Simulation summary

Task: estimate the optB88-vdW result for Rb2NbSeCl5 (I4mm).
Answer: hole mass (harmonic mean over directions) 1.302 m_e, shear modulus (Hill average) 9.69 GPa, Young's modulus (Hill average) 24.91 GPa, elastic constant C11 34.29 GPa and elastic constant C12 8.31 GPa

Q: What does r2SCAN give for Lu₃Li₂NaS₆ (C2/m)?
A: The hole mass (harmonic mean over directions) is 0.641 m_e, the highest zone-centre vibration of the computed cell is 297.0 cm⁻¹ and the energy of mixing from LiLuS2 and NaLuS2 in the R-3m structure is 8.821 meV/atom.

Q: What does r2SCAN give for Au₃La₃SbAs₂H₃ (R3)?
A: The hole mass (harmonic mean over directions) is 0.226 m_e, the highest zone-centre vibration of the computed cell is 1310 cm⁻¹ and the energy of mixing from LaAuAsH and LaAuSbH in the P3m1 structure is 3.331 meV/atom.

Task: estimate the PBEsol result for LiSrSb (P63/mmc).
Answer: hole mass (harmonic mean over directions) 0.176 m_e, shear modulus (Hill average) 29.34 GPa, Young's modulus (Hill average) 69.11 GPa, elastic constant C11 84.46 GPa and elastic constant C12 15.22 GPa

Task: estimate the PBEsol result for Sn₂NiRuTa₂ (I4̄2d).
Answer: hole mass (harmonic mean over directions) 0.548 m_e, shear modulus (Hill average) 77.92 GPa, Young's modulus (Hill average) 203.4 GPa, elastic constant C11 281.0 GPa and elastic constant C12 122.7 GPa

Task: estimate the r2SCAN result for Co₂SbAsTe₂ (P2₁) (remark: doubtful).
Answer: hole mass (harmonic mean over directions) 0.348 m_e

Q: What does r2SCAN give for Bi₂ZrSrO₈ (C2/m)?
A: The hole mass (harmonic mean over directions) is 2.540 m_e.

Q: What does PBEsol give for TaNaKRbSe₄ (I4̄)?
A: The hole mass (harmonic mean over directions) is 1.306 m_e and the highest zone-centre vibration of the computed cell is 271.8 cm⁻¹.

Task: estimate the HSE12s result for IrBa₂H₅ (I4mm) (remark: doubtful).
Answer: hole mass (harmonic mean over directions) 1.174 m_e

Task: estimate the AM05 result for B₂NP (I4̄2d).
Answer: hole mass (harmonic mean over directions) 0.976 m_e

Q: What does PBEsol give for Sr₃Ba₃SSe₃Te₂ (Cm)?
A: The hole mass (harmonic mean over directions) is 0.431 m_e, the shear modulus (Hill average) is 23.55 GPa, the Young's modulus (Hill average) is 59.04 GPa, the highest zone-centre vibration of the computed cell is 183.7 cm⁻¹, the energy of mixing from Ba6SSe3Te2 and Sr6SSe3Te2 in the C2/m structure is 3.879 meV/atom and the Poisson's ratio (Hill average) is 0.253.

Task: estimate the rVV10 result for La₂CCl₂ (P3̄m1).
Answer: hole mass (harmonic mean over directions) 2.074 m_e, shear modulus (Hill average) 18.64 GPa, Young's modulus (Hill average) 47.85 GPa, elastic constant C11 91.81 GPa and elastic constant C12 37.47 GPa

Task: estimate the SOGGA11 result for MgLa2HfO6 (R-3).
Answer: hole mass (harmonic mean over directions) 1.171 m_e

Task: estimate the PBEsol result for Ga₂Zn₂O₅ (R3m).
Answer: hole mass (harmonic mean over directions) 1.171 m_e, shear modulus (Hill average) 51.05 GPa, Young's modulus (Hill average) 139.6 GPa, elastic constant C11 247.3 GPa and elastic constant C12 169.2 GPa

Task: estimate the WC result for Sn₂HfC₃ (P3m1).
Answer: hole mass (harmonic mean over directions) 0.479 m_e

Task: estimate the SCAN+rVV10 result for ZnSnSe₂ (P6₃mc).
Answer: hole mass (harmonic mean over directions) 0.444 m_e

Task: estimate the r2SCAN result for AgGeNO (Pmc2₁).
Answer: hole mass (harmonic mean over directions) 0.897 m_e and highest zone-centre vibration of the computed cell 899.5 cm⁻¹

Task: estimate the r2SCAN result for Zn₃Cd₂SnTe₆ (P3m1).
Answer: hole mass (harmonic mean over directions) 0.570 m_e

Q: What does N12 give for Rb₄OCl₂ (I4/mmm) (remark: doubtful)?
A: The hole mass (harmonic mean over directions) is 1.288 m_e.

Task: estimate the MS1 result for Cd4Br3Cl5 (Pm) (remark: doubtful).
Answer: hole mass (harmonic mean over directions) 1.318 m_e

Q: What does optB86b-vdW give for BiRh₂Ti₂As (P4̄m2)?
A: The hole mass (harmonic mean over directions) is 0.608 m_e, the shear modulus (Hill average) is 47.60 GPa, the Young's modulus (Hill average) is 128.8 GPa, the elastic constant C11 is 214.0 GPa and the elastic constant C12 is 105.8 GPa.

Task: estimate the HSE06 result for SnCdCu₂S₂Se₂ (C2).
Answer: hole mass (harmonic mean over directions) 0.308 m_e

Q: What does PBEsol+D3(BJ) give for Ge₃H₁₂GaN (R3m)?
A: The hole mass (harmonic mean over directions) is 1.995 m_e.

Q: What does LDA give for Zn2SCl2 (P-3m1)?
A: The hole mass (harmonic mean over directions) is 0.557 m_e.

Q: What does PBEsol give for calcium ferrate(VI) (CaFeO₄) (I4₁/a)?
A: The hole mass (harmonic mean over directions) is 2.966 m_e, the shear modulus (Hill average) is 33.66 GPa, the Young's modulus (Hill average) is 89.38 GPa, the largest spin moment on one atom is 1.183 μB and the Poisson's ratio (Hill average) is 0.328.

Task: estimate the MS-B86bl result for AuAg₃Se₂ (R3̄c).
Answer: hole mass (harmonic mean over directions) 0.325 m_e

Task: estimate the BLYP result for VCu₂AgSe₄ (P4̄2m).
Answer: hole mass (harmonic mean over directions) 0.814 m_e

Q: What does TASK give for Ba₅Sb₂OTe (P4/mmm)?
A: The hole mass (harmonic mean over directions) is 0.369 m_e.

Task: estimate the WC result for TlLiCl₂ (Cmcm).
Answer: hole mass (harmonic mean over directions) 1.018 m_e

Q: What does PBEsol give for silicon(IV) selenide (SiSe₂) (I4̄2d) (remark: doubtful)?
A: The hole mass (harmonic mean over directions) is 0.480 m_e.

Q: What does PBEsol give for Cd₂K₃Cl₇ (I4/mmm) (remark: doubtful)?
A: The hole mass (harmonic mean over directions) is 1.726 m_e.

Q: What does LDA give for Na3IF2 (P-3m1) (remark: doubtful)?
A: The hole mass (harmonic mean over directions) is 0.472 m_e.